DFT results

rev-vdW-DF2 predicts that TMIn adsorbed on the clean Rh(111) surface (coverage 1.01 per nm², reacted: split into InCH3 (on Rh) and 2 × CH3 (on Rh), 2 In-C bonds opened) has a shortest bond from adsorbate In to surface Rh of 2.66 Å.

TASK on r2SCAN geometries predicts that 4H-SiC (space group P6₃mc) in which In replaces 2.78% of the C atoms (1.3×10²¹ cm⁻³) (neutral dopant in a periodic supercell, hexagonal site with 4 Si neighbors, undoped r2SCAN lattice parameters, 3m site symmetry, without SOC) (remark: not checked against measurements; another form is close in energy, and other methods may prefer it) has a calculated mean energy of the second-lowest minority-spin impurity band in the gap (above the valence band edge) of 1.73 eV, a calculated bottom of the second-lowest minority-spin impurity band in the gap (above the valence band edge) of 1.40 eV, a calculated top of the second-lowest minority-spin impurity band in the gap (above the valence band edge) of 2.51 eV, a filling of the second-lowest minority-spin impurity band in the gap of 81 %, a share on In of the second-lowest minority-spin impurity band in the gap of 33 % and a share on In's neighbors of the second-lowest minority-spin impurity band in the gap of 27 %.

ωB97X-D3(BJ) gives gaseous BH2Br⁺ (doublet, cation of: bromoborane) a Hirshfeld charge on the B atom of 0.30 e, a Hirshfeld charge on each H atom of 0.05 e, a Hirshfeld charge on the Br atom of 0.60 e, a Hirshfeld spin population on the B atom of 0.06, a Hirshfeld spin population on each H atom of 0.07 and a Hirshfeld spin population on the Br atom of 0.80.

optB88-vdW//rev-vdW-DF2 gives CHOH(ads) → COH(ads) + H(ads) on Si-terminated Mo₅Si₃(110) (remark: not checked against measurements) a reaction energy (each species adsorbed separately) of -0.54 eV.

r2SCAN+rVV10 gives barium-doped HfO₂ in the polar Pca2_1 phase, Ba on 3.12% of cation sites with compensating V_O on 1.56% of O sites ((001) thin film, in-plane biaxial strain +2%, one Hf₃₁BaO₆₃ quasirandom supercell, homogeneous ferroelectric switching along the Pbcm path in which O²⁻ penetrates the cation planes) (remark: not checked against measurements) a switching barrier of 164.4 meV per formula unit, an energy of the reversed state relative to the start, with the dopants left in place of 0.0 meV per formula unit and a spontaneous polarization (half the charge switched along c) of 68.5 μC/cm².

DFT-r2SCAN gives cleavage on the (0001) plane of MoP [P-6m2] (WC-type structure, cut between atomic planes 1.59 Å apart, with P outermost on one side and Mo on the other) (remark: not checked against measurements) a relaxed work of separation (both faces together, in the 1×1 cell) of 5.98 J/m², a rigid work of separation (both faces together, unrelaxed) of 6.40 J/m², a peak traction (in rigid separation) of 48.3 GPa, an opening at the peak traction of 0.52 Å and a rigid work of separation per broken bond of 1.21 eV.

r2SCAN on HSE06 geometries predicts that Y replacing Si in 4H-carborundum (4H polytype, charge 0, spin 1/2, on the quasi-cubic site of Si, about Cs symmetry, nucleus: C with 3 Si at 1.85 to 1.88 Å and 1 Y at 2.23 Å, with the most spin) (remark: in a test radical the isotropic part was over 25% off the all-electron value) has an isotropic ¹³C hyperfine coupling a of 102 MHz and an axial ¹³C hyperfine coupling b (A∥ = a + 2b) of 52.6 MHz.

transition-state theory on ωB97M-V//r2SCAN+rVV10 predicts that the reaction N-H* + SiH(NMe2)3 → N-Si(NMe2)3* + H2 (SiH(NMe2)3 = tris(dimethylamino)silane) on amorphous Si₃N₄ with surface densities of 4.3 NH₂ and 4.3 NH per nm² (1.16 nm² supercell, gas pressure 10 Pa) (remark: r2SCAN+rVV10 missed its lab check on sticking probabilities; its edge-sharing tetrahedra may be unusually reactive; one patch of a glass that a learned potential made; the adsorbed and transition states count from slightly different forms of the surface; the slab has a lower form; with estimated vibrations) has a log10 of the rate constant of the reaction from the adsorbed state in s⁻¹ (250 °C) of -6.4.

r2SCAN on HSE06 geometries predicts that an O monovacancy complexed with Al replacing Zr in monoclinic hafnium zirconate [Pc] (polar orthorhombic phase, Hf and Zr in alternate (001) planes, charge +2, spin 1/2, on the O site with 2 Hf and 2 Zr at a mean 2.19 Å, about C1 symmetry, nucleus: Hf with 6 O at 2.00 to 2.21 Å, 3.26 Å from the atom with the most spin) has a net spin on the atom (in its Voronoi cell) of -0.004 electrons.

harmonic transition-state theory on RPBE//rev-vdW-DF2 gives Al(CH₂CHCH₂)I₂* dissociation to Al(CH₂CHCH₂)I* + I* on the RhAl(110) surface exposing both Al and Rh a log10 of the forward rate constant in s⁻¹ (200 °C) of 12.5, a log10 of the forward rate constant in s⁻¹ (300 °C) of 12.5, a log10 of the forward rate constant in s⁻¹ (400 °C) of 12.5, a log10 of the backward rate constant in s⁻¹ (300 °C, per site at unit coverages) of 12.6 and a log10 of the reaction probability per collision from the gas (300 °C) of 0.0.

r2SCAN+rVV10 gives the reaction Si-H + H2 → Si-H + H2 of one molecule with one Si-H bond in hydrogenated amorphous silicon (a-Si:H) containing 10% hydrogen (H₁₂Si₁₀₈ supercell) (at one 1.5 Å bond picked for a low transition state, with the attacked Si bonded to 1 H and 3 Si, and the leaving H to 1 Si) (remark: a learned potential made the glass; other bonds change too; some cells of the glass have a lower form; the highest of 2 saddles; a higher saddle may lie on the way) a zero-point correction to the transition-state energy (relative to the free gas and the empty glass) of 0.05 eV.

r2SCAN+rVV10 gives the reaction O-H* + MoO2Cl2 → O-MoO2Cl* + HCl at a full inhibitor layer of dichlorodimethylsilane (bound by SiMe2Cl2 + H* → SiC2H6Cl* + HCl; 2.8 per nm²), less one molecule per cell, on amorphous SiO2 with 4.1 OH per nm² (1.45 nm² cell) (remark: one patch of a glass that a learned potential made; the slab has a lower form) a Bader charge of the reacting O atom at the transition state of -1.41 e, a Bader charge of the reacting H atom at the transition state of 0.51 e, a Bader charge of the reacting Mo atom at the transition state of 2.55 e and a Bader charge of the reacting Cl atom at the transition state of -0.55 e.

optB86b-vdW on r2SCAN geometries gives Ag replacing Mo in orthorhombic molybdenum mononitride [Pnma] (remark: not checked against measurements; the perfect host can distort, which makes this less sure) a solution energy (against bulk Ag and bulk Mo) of 3.72 eV.

PBEsol + Boltzmann transport with a constant mean free path predicts that orthorhombic ZrNiSb [Pnma] (relaxed using the r2SCAN functional, b the shortest axis and c the longest) (remark: the same calculation in r2SCAN missed its lab check) has an apparent carrier density from the size of the mean Hall coefficient at 295 K of 1.68 ×10²² cm⁻³ and a Hall mobility at 295 K per nm of mean free path of 1.73 cm²/(V s).

ωB97M-V/C-PCM//B3LYP-D4 predicts that NH₃-mediated Si–N bond cleavage in the Si(NH₂)₂F-NHSiH₃ cluster model of SiN_x in water (3 additional explicit water molecules, 1 M etchant, associative mechanism) (remark: this method missed its lab check; in ωB97M-V/SMD it lies below a neighboring minimum, so is no barrier from that side) has a Gibbs energy of the fourth transition state relative to the separated reactants (H transfer, 25 °C) of 80.7 kJ/mol.

a mean-field microkinetic model on rev-vdW-DF2 (worse than guessing on published processes) predicts that three-reactant thermal ALD of ruthenium on the Ru(0001) facet, with a Ru(CH₂CHCHCH₂)(CO)₃ dose, then an O₃ dose, then a H₂ dose (doses: 10 Pa for 2 s then 100 Pa for 10 s then 100 Pa for 10 s, with 5 s purges) (remark: this model missed its lab check; the precursor already loosens a ligand as it lands; the model has no sink for the precursor's carbon, so any that stays limits growth; no sign that the precursor is stable; rests on which adsorbates are assumed to crowd each other; the precursor may go on decomposing, so the real window may end far lower; the film may be impure) has a highest temperature of the ALD window (scanned from 50 to 400 °C) of 400 °C.

DFT-PBEsol predicts that wurtzite ZnO alloyed with Na and Sc at 4.17% and 4.17% of the cation sites, respectively (σ = 0, single SQS configuration, Zn₄₄Na₂Sc₂O₄₈) (remark: not checked against measurements) has a static permittivity perpendicular to c (at fixed strain) of 9.57 and a static permittivity along c (at fixed strain) of 10.76.

r2SCAN on HSE06 geometries predicts that a vacancy of O next to a vacancy of O in monoclinic ZrO2 [P21/c] (charge -1, spin 1/2, on the O site with 4 Zr at a mean 2.21 Å and the O site with 4 Zr at a mean 2.21 Å, about Ci symmetry) has a net spin on all the O atoms of 0.23 electrons and a net spin on all the Zr atoms of 0.77 electrons.

B2GP-PLYP-D3(BJ)//ωB97X-D3(BJ) gives the gas-phase dissociation GeMe3(CF3) → GeMe2(CF3) + CH3 (remark: not checked against measurements) a bond dissociation energy at 0 K of 3.45 eV.

scalar-relativistic MP2 gives an isolated neutral In–Os atom pair (lowest state identified, atoms colliding head-on, vs. initial relative kinetic energy) (remark: not checked against measurements; lacks spin-orbit coupling, which matters here) a distance of closest approach (at 10 eV) of 1.755 Å and a distance of closest approach (at 100 eV) of 1.242 Å.

ωB97M-V without VV10//ωB97X-D3(BJ) predicts that gaseous InMe(dmp) (name: (3-dimethylaminopropyl)(methyl)indium) (remark: not checked against measurements) has a mean static electronic polarizability of 19.9 Å³.

DFT-r2SCAN gives Ar bound to the Sc vacancy in cubic scandium trialuminide [Pm3̄m] (Ar adjacent to 12 Al) a vibrational energy ħω of Ar in the fixed host (lowest of three modes) of 26 meV, a vibrational energy ħω of Ar in the fixed host (middle of three modes) of 26 meV and a vibrational energy ħω of Ar in the fixed host (highest of three modes) of 26 meV.

ωB97X-D3(BJ) predicts that gaseous SiCpH⁺ (doublet, cation of: (cyclopentadienyl)hydridosilicon) has a Hirshfeld charge on the Si atom of 0.48 e, a Hirshfeld charge on the cyclopentadienyl ligand of 0.52 e, a Hirshfeld charge on the lone H on the central Si of 0.00 e, a Hirshfeld spin population on the Si atom of 0.56, a Hirshfeld spin population on the cyclopentadienyl ligand of 0.25 and a Hirshfeld spin population on the lone H on the central Si of 0.20.

DFT-r2SCAN gives Cr on Ga's site in β-Ga2O3 [C2/m] (on the Ga site with 6 O neighbours at a mean 2.00 Å, net spin 2 μB at charge +1 and 3 μB at charge 0) (remark: such energies were too low in their lab check) a vertical emission energy if radiative (electron capture at charge +1) of 1.37 eV and a vertical photoionization energy (electron release from charge 0) of 2.98 eV.